Compound & Space group & Functional & Remark & Result \\
\hline
CsRbHfF$_6$ (cesium rubidium hafnium fluoride) & P3m1 & GGA-PBE & - & calculated density 4.789 g/cm³; ⟨d$_{NN}$⟩ 2.250 angstrom; unit-cell parameter a 6.364 angstrom; lattice parameter c 5.050 angstrom; mean interatomic distance between cesium and its 12 nearest neighbouring atoms 3.220 angstrom; mean interatomic distance between rubidium and its 12 nearest neighbouring atoms 3.224 angstrom \\
MgCr$_2$Se$_4$ (magnesium chromium selenide) & Fd$\bar{3}$m & GGA-PBE & - & calculated density 4.741 g/cm³; ⟨d$_{NN}$⟩ 2.558 angstrom; unit-cell parameter a 10.76 angstrom; mean interatomic distance between magnesium and its 4 nearest neighbouring atoms 2.573 angstrom \\
SnSiGe$_2$O$_8$ & Pmmm & GGA-PBEsol & - & calculated density 5.941 g/cm³; ⟨d$_{NN}$⟩ 1.870 angstrom; unit-cell parameter a 2.922 angstrom; lattice parameter b 6.337 angstrom; lattice parameter c 6.342 angstrom; mean interatomic distance between silicon and its 6 nearest neighbouring atoms 1.872 angstrom \\
Dy$_2$TaNbO$_8$ (dysprosium tantalum niobium oxide) & P2 & GGA-PBEsol & doubtful: the cells may be in different spin or electronic states, so their differences needn't come from the stated change & calculated density 8.300 g/cm³; ⟨d$_{NN}$⟩ 1.973 angstrom; unit-cell parameter a 5.111 angstrom; lattice parameter b 5.418 angstrom; lattice parameter c 5.287 angstrom; β angle of the conventional unit cell 96.68 ° \\
TiSn$_3$S$_4$TeSe$_3$ & R3m & GGA-PBEsol & - & calculated density 5.061 g/cm³; ⟨d$_{NN}$⟩ 2.556 angstrom; unit-cell parameter a 7.610 angstrom; mean interatomic distance between tellurium and its 4 nearest neighbouring atoms 3.024 angstrom; mean interatomic distance between selenium and its 4 nearest neighbouring atoms 2.838 angstrom \\
HfZr$_3$Si$_4$S$_4$ & I4mm & GGA-PBE & - & calculated density 5.620 g/cm³; ⟨d$_{NN}$⟩ 2.609 angstrom; unit-cell parameter a 5.008 angstrom; lattice parameter c 16.32 angstrom; mean interatomic distance between zirconium and its 9 nearest neighbouring atoms 2.756 angstrom; mean interatomic distance between hafnium and its 9 nearest neighbouring atoms 2.749 angstrom \\
CsKAgBiI$_5$Br & Imm2 & GGA-PBEsol & - & calculated density 4.881 g/cm³; ⟨d$_{NN}$⟩ 3.118 angstrom; unit-cell parameter a 8.400 angstrom; lattice parameter b 8.439 angstrom; lattice parameter c 11.55 angstrom; mean interatomic distance between bromine and its 2 nearest neighbouring atoms 2.805 angstrom \\
Cu5NiAl2 & Pn-3m & GGA-PBE & - & calculated density 7.254 g/cm³; ⟨d$_{NN}$⟩ 2.520 angstrom; unit-cell parameter a 5.819 angstrom; mean interatomic distance between copper and its 8 nearest neighbouring atoms 2.520 angstrom; mean interatomic distance between nickel and its 8 nearest neighbouring atoms 2.520 angstrom \\
YAl3P2N2 & Cm & GGA-PBE & - & calculated density 3.224 g/cm³; ⟨d$_{NN}$⟩ 2.080 angstrom; unit-cell parameter a 12.88 angstrom; lattice parameter b 3.648 angstrom; lattice parameter c 6.163 angstrom; β angle of the conventional unit cell 112.4 ° \\
Ba$_2$CoMnO$_5$ (barium cobalt manganese oxide) & P4/mmm & GGA-PBE & - & calculated density 6.155 g/cm³; ⟨d$_{NN}$⟩ 2.116 angstrom; unit-cell parameter a 5.636 angstrom; lattice parameter c 3.979 angstrom; mean interatomic distance between barium and its 10 nearest neighbouring atoms 2.818 angstrom \\
B2PN & P4/mmm & GGA-PBE & - & calculated density 3.379 g/cm³; ⟨d$_{NN}$⟩ 2.000 angstrom; mean interatomic distance between phosphorus and its 6 nearest neighbouring atoms 2.015 angstrom; mean interatomic distance between nitrogen and its 6 nearest neighbouring atoms 2.015 angstrom \\
W$_2$HfTiO$_8$ (tungsten hafnium titanium oxide) & Pmmm & r²SCAN & - & calculated density 8.772 g/cm³; ⟨d$_{NN}$⟩ 1.989 angstrom; unit-cell parameter a 2.950 angstrom; lattice parameter b 6.794 angstrom; lattice parameter c 6.819 angstrom; mean interatomic distance between titanium and its 6 nearest neighbouring atoms 1.982 angstrom \\
InGaSc$_2$O$_6$ (indium gallium scandium oxide) & Cm & GGA-PBE & - & calculated density 4.679 g/cm³; ⟨d$_{NN}$⟩ 1.966 angstrom; unit-cell parameter a 13.29 angstrom; lattice parameter b 3.294 angstrom; lattice parameter c 6.165 angstrom; β angle of the conventional unit cell 103.0 ° \\
CdZn3SeSTe2 & Cm & GGA-PBE & - & calculated density 5.185 g/cm³; ⟨d$_{NN}$⟩ 2.513 angstrom; unit-cell parameter a 8.529 angstrom; lattice parameter b 8.470 angstrom; lattice parameter c 5.983 angstrom; β angle of the conventional unit cell 90.18 ° \\
In2Ga2PSbAs2 & C2 & GGA-PBE & - & calculated density 5.124 g/cm³; ⟨d$_{NN}$⟩ 2.512 angstrom; unit-cell parameter a 13.32 angstrom; lattice parameter b 6.041 angstrom; lattice parameter c 6.040 angstrom; β angle of the conventional unit cell 116.4 ° \\
Mn3Co3S2O4 & C2/m & GGA-PBEsol & - & calculated density 6.463 g/cm³; ⟨d$_{NN}$⟩ 2.037 angstrom; unit-cell parameter a 5.290 angstrom; lattice parameter b 8.530 angstrom; lattice parameter c 5.427 angstrom; β angle of the conventional unit cell 99.73 ° \\